First-principles data

We ran DFT-HSE06 on the (10-10) face of TaTiC2 (P-3m1) (film thickness 6.3 Å) (remark: doubtful: it includes the strain energy of another functional's geometry) and found that its surface energy is 4.03 J m-2.
When the (110) face of Zr3HfN4 (P4/mmm) (film thickness 4.5 Å) is calculated with DFT-PBEsol, the surface energy is 1.67 J m-2.
When Co4PtNi4 (I4/mmm) is calculated with DFT-r2SCAN, the cell parameter a is 7.520 angstrom, the cell length c is 3.567 angstrom, the crystal density is 10.96 g cm⁻³, the mean NN distance is 2.423 angstrom and the shortest interatomic distance is 2.379 angstrom.
When a substitutional O impurity at the N site (O_N) (next to 3 Al and 3 Y) in Al2Sc2Y3N7 (C2/m) (1 in every 21 substituted) is calculated with DFT-r2SCAN (remark: doubtful), the M_tot per cell is 0.373 μ_B and the largest single-site spin moment (m_max) is 0.034 μ_B.
We ran PBEsol+DMFT on the (11-20) face of ZnNiBe6 (R-3m) (film thickness 9.2 Å) and found that its largest lasting magnetic moment of any d shell in the paramagnetic regime is 0.042 μ_B, its maximum equal-time d-shell moment is 0.865 μ_B and its quasiparticle mass enhancement factor m*/m_b is 1.043.
When AgCuGe2P2S2 (Pm) is calculated with DFT (LDA), the density of states N(E) averaged over approximately E_F ± 0.4 eV is 0.157 states/eV per atom.
When BiAs5Sb2Se4Te8 (Pm) is calculated with DFT (LDA), the calculated bandgap is 0.17 eV.
We ran PET-OMat-S (machine-learned potential) on a substitutional Pt impurity at the Ti site (Pt_Ti) (site 1 of 2) in Ti2Si2MoC5 (P3m1) (1 in every 8 substituted) and found that its substitution energy is 2.15 eV.
We ran r²SCAN+D3(BJ) on a substitutional S impurity at the I site (S_I) in beta-copper monoiodide (P-3m1) (1 in every 18 substituted) and found that its M_tot per cell is 1 μ_B and its largest single-site spin moment (m_max) is 0.122 μ_B.
When a neutral Si vacancy (next to 1 Ge and 3 Sn) in Si2GeSn (P-3m1) (32-atom cell, from the pure elements) is calculated with PET-OMat-S (machine-learned potential), the defect formation enthalpy ΔH_f is 1.27 eV.
We ran PBEsol+D3(BJ) on an atomically thin sheet of GaSeF (Pnnm) (1L) and found that its ionization potential is 7.64 eV.
When Sn2PdAg3Zr2 (Pn-3m) is calculated with optB88-vdW, the density of states N(E) averaged over approximately E_F ± 0.4 eV is 0.513 states/eV per atom.
When PtNiTa5Ti (Pmm2) is calculated with DFT-r2SCAN, the formation energy is -0.32 eV atom⁻¹.
When the (10-10) surface of D019 Ti3Sn (P63/mmc) (10.1 Å film) is calculated with HSEsol, the calculated bandgap is 0.00 eV.
When Ti2Hf4SiGe3 (Amm2) is calculated with DFT-PBEsol, the aggregate compressional wave velocity V_P is 5.236 km s⁻¹, the speed of sound (shear waves, polycrystal) is 3.101 km s⁻¹ and the elastic Debye temperature θ_D is 395.1 K.
When a sheet of In2Ga2S3Se (Cm) (1 layer) is calculated with r²SCAN+D3(BJ), the cleaving energy is 0.26 J m-2.
We ran DFT-HSE06 on the (100) face of TiSrN2 (P4/nmm) (film thickness 13.5 Å) and found that its ionization potential is 3.95 eV.
When a substitutional P impurity at the S site (P_S) (site 3 of 3) in ZnHg5S3Se3 (P3m1) (1 in every 9 substituted) is calculated with vdW-DF, the calculated E_gap (HOMO-LUMO) is 0.000 eV.
When a neutral native Rh interstitial (Rh_i) in CuRh2Sr3 (R-3c) (24-atom supercell) is calculated with DFT-PBEsol, the density of states N(E) averaged over approximately E_F ± 0.4 eV is 0.756 states/eV per atom.
When Zn2MgCdS3Se (Pm) is calculated with PET-OMat-S (machine-learned potential), the formation energy is -0.88 eV atom⁻¹.
When a neutral Cu-on-Ni antisite (Cu_Ni) in Heusler CuNi2Sb (32-atom supercell) is calculated with DFT-r2SCAN, the mean outward relaxation of the nearest neighbours around the defect is 0.025 angstrom and the largest displacement of a host atom is 0.050 angstrom.
We ran rev-vdW-DF2 on the neutral H interstitial (H_i) in rock salt zirconium(III) nitride (32-atom supercell) and found that its density of states N(E) averaged over approximately E_F ± 0.4 eV is 0.312 states/eV per atom.
When FeAl6 (Cmcm) is calculated with DFT-r2SCAN, the mean atomic volume is 14.6 A^3/atom.
We ran PET-OMat-S (machine-learned potential) on the (100) face of PdCoCaGe2 (I-4m2) (film thickness 8.1 Å) and found that its surface energy is 1.03 J m-2.
When a substitutional Bi impurity at the Cd site (Bi_Cd) in chalcopyrite cadmium silicon diarsenide (with 25% bismuth) is calculated with mBJ, the calculated E_gap (HOMO-LUMO) is 0.000 eV.
When a substitutional F impurity at the O site (F_O) in LaOH (F-43m) (1 in every 8 substituted) is calculated with mBJ, the largest single-site spin moment (m_max) is 0.011 μ_B.
When a substitutional Ta impurity at the Cr site (Ta_Cr) in C15 Cr2Nb (1 in every 16 substituted) is calculated with DFT-PBEsol, the substitution energy is 0.41 eV.
We ran optPBE-vdW on the (110) surface of PuSb2 (Cmce) (6.5 Å film) and found that its density of states N(E) averaged over approximately E_F ± 0.4 eV is 2.430 states/eV per atom, its near-E_F spin polarization is 79.37 % and its largest single-site spin moment (m_max) is 5.188 μ_B.
When Mo3W2S10 (Cm) is calculated with N12, the harmonic average of the effective mass of holes over crystal directions is 0.728 mₑ.
When the (010) surface of LaCuO3 (Pbcm) (6.3 Å film) is calculated with r²SCAN+D3(BJ), the surface energy is 1.21 J m-2.
We ran DFT-PBEsol on Mg2Cd3Zn3O8 (Pm) and found that its calculated width of the largest electronic gap close to E_F is 0.483 eV and its calculated E_gap (HOMO-LUMO) is 0.483 eV.
When Ba substituting for Sr in SrO2 (Cmcm) (25% Ba) is calculated with DFT-HSE06, the cell parameter a is 5.311 angstrom, the b is 8.299 angstrom, the cell length c is 4.985 angstrom, the doped-site bond distance d_avg, averaged over the 8 nearest neighbours is 2.649 angstrom and the change in cell volume per atom is 5.463 %.